According to PBEsol ΔSCF on r2SCAN+rVV10 geometries, a surface Cu atom (bonded to 9 Cu, and to F of the adsorbate; 0.1 Å above the adsorbate-free surface's top heavy atom; one of 2 alike) beside intact adsorbed HfF4 on bare Cu(111) slab (θ = 1.14 nm⁻²) (remark: its lab check passed, but had no case like this) has an E_B(Cu 2p3/2) (E_F = 0, calibrated to one experimental line) of 932.39 eV and a Cu 2p3/2 binding energy shift relative to the substrate peak of -0.42 eV.
At the r2SCAN+rVV10 level, Cl-terminated Si0.5Ge0.5(100)-(2×1) (one Cl per dimer atom) after adsorption of 19.6 O atoms/nm² (lateral cell area of 1.23 nm²) (remark: a rebuilt layer, which a real surface needn't reach; from a provisional projection; one random arrangement of the alloy) shows a baseline mean ICOHP per surviving Si–Ge back bond, prior to modification, surface Si that goes on to bond 3 added O of -5.41 eV and a mean ICOHP of the intact Si–Ge back bonds after modification, for surface Si bonded to 3 added O of -5.81 eV.
According to PBEsol on r2SCAN+rVV10 geometries, an MFM capacitor at V = 0 (film: Pca21 Hf0.5Zr0.5O2 (111), both electrodes: Ru (0001)) (6 cation planes thick, ordered alloy, hcp Ru strained to fit the film, abrupt single-domain model, polarization counted from cubic fluorite, with 1/2 O removed for each outermost cation at its top interface, polarized toward the top interface) (remark: not checked against measurements; includes any change in the interface's reconstruction) has an uncorrected oxygen removal energy at the stoichiometric interface with respect to O2 at 0 K of 3.51 eV per O removed.
At the r2SCAN + Boltzmann transport level, Pt7Cu (space group Fm-3m) (remark: this method missed its lab check) shows a phonon-limited electron mean free path at 295 K, calculated as ρλ divided by the phonon-limited resistivity of 5.11 nm and a current-weighted electron mean free path at 295 K of 6.55 nm.
According to HSE06 hybrid DFT, Pd substituting for Mo in free-standing monolayer 2H-MoS2 (remark: such values missed their lab check) has a (0/-) thermodynamic transition level above the valence band edge of 1.61 eV, a (0/-) thermodynamic transition level below the conduction band edge of 0.61 eV, a defect level ε(0/-1) with respect to the vacuum level of -4.77 eV, a (-/2-) thermodynamic transition level above the valence band edge of 2.63 eV, a (-/2-) thermodynamic transition level below the conduction band edge of -0.41 eV and a defect level ε(-1/-2) with respect to the vacuum level of -3.75 eV.
At the r2SCAN meta-GGA level, an O atom (bonded to 4 Zn; 3.06 Å from the defect) at interstitial H (charge +1; as a hydroxyl; nearest metals Zn at 2.4 Å, Zn at 2.6 Å, Zn at 2.6 Å, Zn at 2.6 Å and Zn at 2.7 Å) in amorphous Ga-Zn-O with Ga:Zn = 1:5 (remark: not checked against measurements; a learned potential made the glass; without the cell's charged background, about 0.2 eV higher per unit of positive charge; with the core hole its sign may differ) shows an O 1s binding energy shift in the initial-state approximation, relative to the O mean in the pristine film of 0.69 eV and a ΔE_B(O 1s, initial state) with respect to the same site in the defect-free cell of 0.13 eV.
According to scalar-relativistic r2SCAN, an isolated neutral Ge–Rh atom pair (for the lowest-energy unrestricted determinant found) has an expectation value of the total spin-squared operator S² at r = 0.3 Å of 0.75, an expectation value of the total spin-squared operator S² at r = 0.35 Å of 0.76, an expectation value of the total spin-squared operator S² at r = 0.4 Å of 0.76, an expectation value of the total spin-squared operator S² at r = 0.45 Å of 0.76, an expectation value of the total spin-squared operator S² at r = 0.5 Å of 3.75 and an expectation value of the total spin-squared operator S² at r = 0.6 Å of 0.76.
According to r2SCAN+rVV10 on rev-vdW-DF2 geometries, an ordered monolayer of the alcohol C8H18O (R-OH → RO* + H*, R = octyl, H* on a surface anion) on bare anatase TiO2(101) (5.17 molecules per nm², 2 per cell) (remark: not checked against measurements; protons moved, so the layer isn't quite the equation's product) has a per-molecule reaction energy ΔE_r (from the uncoated surface and gaseous reactant, ΔE_r < 0 favorable) of -1.66 eV.
At the HSE06 (relaxed in HSE06) level, F on O's site in amorphous In-Ga-Zn oxide (In:Ga:Zn = 2:3:1) (at an O site originally bonded to Ga at 1.86 Å, Ga at 2.06 Å, In at 2.20 Å, In at 2.23 Å, Fermi level at the conduction band minimum, against ½F2 and ½O2) (remark: a learned potential made the glass; not checked against measurements; one site in one model) shows a charged-state formation energy (q = +1) of 0.12 eV.
At the HSE06-D3(BJ)//r2SCAN+rVV10 with a CCSD(T) cluster correction level, the etch step (*O)2(*SiH)SiF + HF(g) + H2O(g) → (*O)(*SiH)SiF2 + *OH + H2O(g) (HF breaking the Si-O back bond, with H2O as the proton's relay; O inserted in two of its back bonds) on H/Si(100)-(2×1) with H-Si-Si-H dimers (periodic slab with a lateral area of 1.18 nm²) (remark: not checked against measurements) shows an E(slab with both reactants co-adsorbed) − E(slab) − ΣE(isolated molecules) of -0.71 eV, an overall reaction energy (isolated reactants to isolated products) of -0.41 eV, a reaction energy before product desorption (relative to isolated reactants) of -0.69 eV and a desorption energy E_des of the volatile product of 0.28 eV.
According to a mean-field microkinetic model on rev-vdW-DF2 (worse than guessing on published processes), thermal ALD of RuSi on Ru/Si-terminated CsCl-type RuSi(110) from Ru(acac)2(CO)2, then SiH3Cl (doses: 10 Pa for 2 s then 100 Pa for 10 s, with 5 s purges, acac: acetylacetonate) (remark: this model missed its lab check; the model has no sink for the precursor's carbon, so any that stays limits growth; saturation is unsure, as dense layers rebuild the surface; no growth of RuSi, with solid SiC favoured; that may be false, as this functional puts deposition too far uphill; not yet steady) has a net number of Ru atoms deposited per unit area per cycle at 400 °C of 0.00 atoms/nm² and a net number of Si atoms deposited per unit area per cycle at 400 °C of 0.0066 atoms/nm².
According to rev-vdW-DF2, solid Al2(C6H9F3NO)2(Me)4 (C6H9F3NO has SMILES CC(C)(C)N=C([O-])C(F)(F)F) (molecular solid, space group P21/c, 2 f.u. per primitive cell, ordered approximation to the disordered crystal) has a dens. of 1.367 g cm⁻³ and a lattice repeat distance along the unique axis of 15.325 Å.
According to r2SCAN meta-GGA, migration of the tungsten vacancy in W (space group Pm-3n) (host-atom diffusion) has a defect relaxation volume in the ground state of -6.5 Å3 and a defect relaxation volume in the saddle-point configuration of -5.9 Å3.
According to GGA-PBEsol, GaN (wurtzite), Zr content 12.5% of cation sites, compensating cation vacancies 4.17% of cation sites (zero pressure, one Ga40Zr6N48 SQS) (remark: not checked against measurements) has a square of the thickness-mode electromechanical coupling factor k_t of 5.9 %.
According to RPBE on r2SCAN geometries, interstitial Ir in amorphous Cu50Zr50 (initial guess: largest voids, structure relaxed, mean across sites) (remark: the same calculation in r2SCAN missed its lab check; a learned potential made the glass; some hops end in hardly any well; other atoms move most in some hops; single hops understate the barrier to diffusion) has an activation energy of the lowest-barrier elementary jump of 0.56 eV.
At the PW6B95-D3(BJ)//ωB97X-D3(BJ) level, the reactant complex of the gas-phase oxidative addition Rh(C2H4)(acac) + NH3 → RhH(C2H4)(acac)(NH2) (singlet; acac: acetylacetonate) (remark: not checked against measurements) shows a ΔH(298 K) relative to separated reactants of -138.8 kJ/mol.
According to harmonic transition-state theory on optB88-vdW//rev-vdW-DF2, decomposition of chemisorbed SiH into hydrogen and silicon adatoms on Mo(110) pre-covered with 14.3 silicon atoms per nm² (simulation cell of 1.12 nm² in the surface plane) (remark: the same calculation in rev-vdW-DF2 missed its lab check on clean surfaces' barriers; the surface itself rearranges; the layer rearranges into a higher form than its reference, and a lower one may exist) has a log10 of the reverse rate constant in s⁻¹ at 300 °C, per site at unit coverages of 7.8.
According to HISS + transition-state theory with r2SCAN prefactors, a-In-Ga-Zn-O (In:Ga:Zn = 1:3:2) containing an H_i defect (mean value over the sites) (remark: a learned potential made the glass; not checked against measurements; in r2SCAN it would probably ionise first at some sites; a larger cell would probably lower r2SCAN's barrier at some sites) has a lg(k/s⁻¹) at 100 °C of the lowest-barrier reaction turning metal-bound H into hydroxyl, q = -1 of -2.9, a lg(k/s⁻¹) at 250 °C of the lowest-barrier reaction turning metal-bound H into hydroxyl, q = -1 of 1.6 and a lg(k/s⁻¹) at 400 °C of the lowest-barrier reaction turning metal-bound H into hydroxyl, q = -1 of 4.2.
According to rev-vdW-DF2, an ordered monolayer of the carboxylic acid C12H22O2 (R-COOH → RCOO* + H*, R = undec-10-enyl, H* on a surface anion) on bare (0001)-oriented α-Al2O3 substrate (molecular coverage 5.11 nm⁻², 1 per periodic cell) (remark: this kind of calculation missed its lab check; such tilts were far too large) has an off-normal tilt of the molecular chains of 28 degrees.
At the RPBE on rescaled rev-vdW-DF2 geometries level, substitutional P at the Si site 1.4 Å below the Si-terminated (011) surface of MnP-type RhSi (shortest axis b, longest axis c) (remark: the same calculation in rev-vdW-DF2 missed its lab check on pure metals) shows an energy change on replacing one silicon atom with phosphorus drawn from gaseous PH3 less 3/2 H2, the removed atom going to solid silicon of 0.17 eV and a segregation energy E_seg with respect to the same type of site at a depth of 4.2 Å (negative if this site is favoured) of -0.16 eV.
According to r2SCAN meta-GGA, Ta migration by the interstitial mechanism in HfZrO4 (space group Pc) (an ordered alloy, path: the lowest for long-range travel along one line, charge +2) (remark: not checked against measurements) has a migration energy of 2.58 eV.
According to r2SCAN+rVV10, layered hexagonal (held flat) GaN with Sc on 8.33% of the cation sites (stress-free, one quasi-random Ga44Sc4N48 cell) has a Bader charge of Ga (average) of 1.70 e, a Bader charge of Sc (average) of 1.91 e and a Bader charge of N (average) of -1.72 e.
At the PBEsol on rescaled r2SCAN geometries level, a free-standing 0.64 nm thick (100) film of TiN (space group Fm-3m) (3 atomic layers, with 5.6 F atoms/nm² adsorbed in an ordered layer on the top face, 300 K, current along [001]) (remark: not checked against measurements) shows a ballistic Landauer conductance per width of 7.04 G₀/nm, a ballistic conductance per unit cross-sectional area of 0.864 ×10¹⁵ S/m², a Sharvin conductance per unit area relative to the bulk value of 0.763, a conductivity relative to bulk at the same constant relaxation time of 0.645 and a ballistic conductance ratio G/G_clean (same crystallographic direction) of 0.797.
According to RPBE on rescaled PBEsol geometries, NiAl(501) surface (space group Pm-3m) (unreconstructed stepped surface with Al-terminated (100) terraces, edge termination favoured by PBEsol at midpoint chemical potentials, minimum coordination number 8 (on Al), Al-deficient by 0.5 atoms per period vs. bulk and terraces) (remark: not checked against measurements) has an E_surf (chemical potentials midway between the pure elements' limits) of 1.82 J/m^2.
At the r2SCAN-D4//ωB97X-D3(BJ) level, gaseous CHF2Cl (name: chlorodifluoromethane) shows an IP_ad of 11.76 eV.
At the r2SCAN meta-GGA level, the hydrogen-arsenic pair (H_i–As_Si) in 4H-SiC (4H polytype, charge 0, Cs symmetry, local vibrational mode: the 3rd highest of 3) shows a harmonic wavenumber of 1438 cm^-1 and a harmonic vibrational frequency of the deuterated defect (H → D) of 1064 cm^-1.
At the B2GP-PLYP-D3(BJ)//ωB97X-D3(BJ) level, the gas-phase dissociative ionization e⁻ + BCl2(OMe) → BCl2⁺ + OCH3 + 2 e⁻ (remark: not checked against measurements) shows an E_th (thermochemical, 0 K) of 13.10 eV.
At the HSE06 hybrid DFT level, carbon substituting for gallium (C_Ga) in GaSb-I shows a closest carbon–antimony distance, charge state +1 of 2.31 Å and a carbon displacement from the lattice site in the +1 charge state of 0.04 Å.
According to PBE0-D3(BJ), the gas-phase reaction Al(CH3)F2 → Al(CH3)F + F (remark: not checked against measurements) has a 298 K enthalpy of reaction of 634.1 kJ/mol and a Δ_rS(298 K, 1 bar) of 139 J/(mol K).
According to r2SCAN meta-GGA, interstitial tungsten (W_i) in hexagonal GaN (spin state with total moment 0 μB for defect charge +6 and 1 μB for defect charge +5, metastable form of the defect at charge +5) (remark: the same atoms are lower as another defect; an unsure charge correction; one charge would lose its carrier to a band; such barriers missed their lab check, and real ones can be far lower) has a classical hole-capture energy barrier from the crossing of the configuration-coordinate curves, initial charge +5 of 0.25 eV and a ΔE_b for h⁺ capture (Marcus), initial charge state +5 of 0.24 eV.
At the r2SCAN + a Boltzmann size-effect model level, Li2PtGa (space group F-43m) ((110) top surface, current in that plane and perpendicular to [1-10], single crystal with fully diffuse surfaces) (remark: not checked against measurements; its bulk resistivity comes from a calculation that missed its lab check) shows a ρ_film (5 nm, 295 K) of 17.6 μΩ-cm, a ρ_film (10 nm, 295 K) of 13.2 μΩ-cm and a ρ_film (20 nm, 295 K) of 10.8 μΩ-cm.
At the rev-vdW-DF2//r2SCAN+rVV10 level, the removal of one surface atom as ZrCl4(g) on initially clean monoclinic ZrO2(-111) with 6.8 O per nm² each replaced by 2 Cl (lateral cell area of 1.33 nm²) (remark: not checked against measurements; a rebuilt layer, which a real surface needn't reach; an upper bound) shows a removal energy at the easiest site found, with any ligands taken from the surface of 0.90 eV.